Simulation summary

Task: estimate the r2SCAN+U result for Ce₂CoK₂O₆ [C2/m].
Answer: site-projected magnetic moment of Co 2.56 μ_B

Q: What does r2SCAN meta-GGA give for Co₆Fe₅Ga [Immm]?
A: The site-projected magnetic moment of Ga is -0.06 μ_B.

Task: estimate the r2SCAN meta-GGA result for Nb3Fe [P21/m].
Answer: site-projected magnetic moment of Fe 0.85 μ_B

Task: estimate the r2SCAN meta-GGA result for InMn₂Pt₉ [P4/mmm].
Answer: site-projected magnetic moment of Mn 4.06 μ_B

Task: estimate the r2SCAN+rVV10 result for MoSb₂Y₆ [P6̄2m].
Answer: site-projected magnetic moment of Mo -0.60 μ_B

Q: What does r2SCAN+rVV10 give for C₈H₁₂CuN₆O₆S₂ [P2₁/c]?
A: The site-projected magnetic moment of Cu is 0.64 μ_B.

Q: What does r2SCAN+U give for CeNaO₆Ti₂ [R32]?
A: The site-projected magnetic moment of Ce is 0.90 μ_B.

Q: What does r2SCAN+U give for B₂BaCrO₆ [P1̄]?
A: The site-projected magnetic moment of Cr is 1.78 μ_B.

Task: estimate the r2SCAN meta-GGA result for CoFe₈ [I4/mmm].
Answer: site-projected magnetic moment of Co 1.91 μ_B

Q: What does r2SCAN+U+rVV10 give for Br₅Cs₃Ni [C2/m]?
A: The site-projected magnetic moment of Ni is 1.67 μ_B.

Task: estimate the r2SCAN+U+rVV10 result for Cl₈CsCu₂Ni [P3̄].
Answer: site-projected magnetic moment of Cu 0.64 μ_B and site-projected magnetic moment of Ni -1.56 μ_B

Task: estimate the r2SCAN+rVV10 result for HgK₂NpS₄ [P2/m].
Answer: site-projected magnetic moment of Np 2.96 μ_B